DFT results

Calculations on intermetallic Zr2Ag in No. 139 (P = 6 GPa) with DFT-PBEsol yield a basal-plane ρλ of 12.48 10⁻¹⁶ Ω m² and a bulk resistivity × MFP, c direction of 10.96 10⁻¹⁶ Ω m².

Calculations on TiAl in P4/mmm (on the lattice of MnAl) with DFT-PBE yield a basal-plane ρλ of 6.670 10⁻¹⁶ Ω m² and a bulk resistivity × MFP, c direction of 10.09 10⁻¹⁶ Ω m².

With DFT-PBE, we obtain for tantalum niobium carbide (TaNbC2) in No. 123 a basal-plane ρλ of 7.316 10⁻¹⁶ Ω m² and a bulk resistivity × MFP, c direction of 7.195 10⁻¹⁶ Ω m².

Calculations on CTa2 in No. 164 (lattice fixed to that of CV2) with DFT-PBEsol yield a basal-plane ρλ of 9.679 10⁻¹⁶ Ω m² and a bulk resistivity × MFP, c direction of 10.72 10⁻¹⁶ Ω m².

Calculations on β-tin silicon in No. 141 with LAK yield a basal-plane ρλ of 6.782 10⁻¹⁶ Ω m² and a bulk resistivity × MFP, c direction of 6.376 10⁻¹⁶ Ω m².

With DFT-PBE, we obtain for TaB2 (tantalum diboride) in No. 191 (lattice fixed to that of VB2) a basal-plane ρλ of 6.144 10⁻¹⁶ Ω m² and a bulk resistivity × MFP, c direction of 5.144 10⁻¹⁶ Ω m².

With DFT-PBE, we obtain for omega-phase titanium a basal-plane ρλ of 15.35 10⁻¹⁶ Ω m², a bulk resistivity × MFP, c direction of 17.21 10⁻¹⁶ Ω m² and an energy relative to hcp of -5.96 meV/atom.

With DFT-PBEsol, we obtain for niobium silicide (Nb2Si) in No. 164 a basal-plane ρλ of 10.14 10⁻¹⁶ Ω m² and a bulk resistivity × MFP, c direction of 13.39 10⁻¹⁶ Ω m².

Calculations on VWCO in No. 160 with DFT-PBE yield a basal-plane ρλ of 7.482 10⁻¹⁶ Ω m² and a bulk resistivity × MFP, c direction of 88.68 10⁻¹⁶ Ω m².

Calculations on intermetallic RuNi in No. 166 with DFT-PBE yield a basal-plane ρλ of 4.445 10⁻¹⁶ Ω m² and a bulk resistivity × MFP, c direction of 4.918 10⁻¹⁶ Ω m².

With DFT-PBEsol, we obtain for NbSiC2 in No. 160 a basal-plane ρλ of 14.73 10⁻¹⁶ Ω m² and a bulk resistivity × MFP, c direction of 12.12 10⁻¹⁶ Ω m².

With DFT-PBE, we obtain for gamma''-NbNi3 a basal-plane ρλ of 11.79 10⁻¹⁶ Ω m² and a bulk resistivity × MFP, c direction of 19.90 10⁻¹⁶ Ω m².